{"compound": "orthorhombic Al₃Nb₂TaW₆", "space_group": "No. 71", "method": "DFT-PBEsol", "mean bond length at the Nb site for 8-fold coordination [Å]": 2.733}